Computed values

Within r2SCAN+U+rVV10, MgVI6 (R-3m, #166) is found to have a magnetic moment of 0.00 Bohr magnetons per atom.
Cs2CeAsS3Cl2 (Pnma) was studied in r2SCAN+rVV10, where its calculated electronic band gap equals 0.92 eV.
Na4Bi3InS8 (R-3m, #166) was studied in hybrid DFT (HSE06), where its calculated band gap in the presence of spin-orbit coupling equals 1.84 eV.
K2Se2S (Cmc21, #36) was studied in r2SCAN+rVV10, where its average QTAIM atomic volume of K equals 21.7 Å3, its average QTAIM atomic volume of Se equals 37.6 Å3 and its average QTAIM atomic volume of S equals 27.4 Å3.
Within DFT (r2SCAN), NbNi4B2 (Cmmm, #65) is found to have a partial DOS of Nb 4d states at EF per eV and Nb atom of 0.92, a partial DOS of Ni 3d states at EF per eV and Ni atom of 0.88 and a partial DOS of B 2p states at EF per eV and B atom of 0.19.
MgVF6 (C2, #5) was studied in r2SCAN+U, where its magnetic moment equals 0.12 Bohr magnetons per atom.
RbK3Np2Se6 (C2/m, #12) was studied in r2SCAN+rVV10, where its volume per atom equals 31.5 Å3/atom.
Within r2SCAN shifted to the HSE06 gap + spin-orbit coupling, Na2CaMgBi2 (Pmc21, #26) is found to have a calculated energy difference ΔE (absorption onset minus band gap) of 0.31 eV, a direct absorption edge (α = 10 μm⁻¹) of 1.63 eV, a linear absorption coefficient (direct transitions, 589 nm) of 26 per μm and a theoretical maximum power conversion efficiency of a 0.5 μm thick solar cell from direct absorption of 0.3 %.
Li2BaAsP (I4mm, #107) was studied in r2SCAN shifted to the HSE06 gap, where its n⊥c (λ = 589 nm) equals 3.18 and its RI at 589 nm (along c) equals 4.31.
Mg3TaPt12 (P4/mmm, #123) was studied in DFT (r2SCAN), where its Mg–Pt nearest-neighbor distance equals 2.75 Å, its Pt–Pt nearest-neighbor distance equals 2.76 Å and its Ta–Pt nearest-neighbor distance equals 2.76 Å.
Within r2SCAN+U, Ca2TaMoO6 (C2/m, #12) is found to have an electric field gradient Vzz at Ca of -2.86 ×10²¹ V/m², a Ca-site field-gradient asymmetry parameter of 0.51, a Ca quadrupolar coupling constant CQ (absolute value) of 2.82 MHz, a highest Ca NQR frequency of 0.589 MHz, an electric field gradient Vzz at Ta of -4.15 ×10²¹ V/m² and a Ta-site field-gradient asymmetry parameter of 0.14.
L21 Fe2CrGa was studied in DFT (r2SCAN), where its bare plasma frequency ωpl equals 3.39 eV, its rms band velocity at the Fermi level equals 3.23 ×10⁵ m/s and its ρλ equals 14.9 ×10⁻¹⁶ Ω m².
HoOs2 (P63/mmc, #194) was studied in DFT (r2SCAN), where its ε2 at 3 eV excluding the intraband (Drude) term equals 20 and its ε2 at 5 eV excluding the intraband (Drude) term equals 11.
Within DFT (r2SCAN), VW2Cr (P4/mmm, #123) is found to have a ratio of absorption cross-section to particle volume for a small sphere suspended in water at wavelengths of 400 to 700 nm of 9.7 μm²/μm³ and a ratio of absorption cross-section to particle volume for a small sphere suspended in water at wavelengths of 700 to 1350 nm of 4.2 μm²/μm³.
Within DFT (r2SCAN), Ca2Sn (dicalcium stannide) (P63/mmc, #194) is found to have a Re(ε) at 633 nm of 17 and an imaginary part of the dielectric function at 633 nm of 26.
Within r2SCAN+rVV10, AuInCrTe3 (Cmcm, #63) is found to have an Au–Te nearest-neighbor distance of 2.63 Å, a Cr–Te nearest-neighbor distance of 2.74 Å and an Au–In nearest-neighbor distance of 2.81 Å.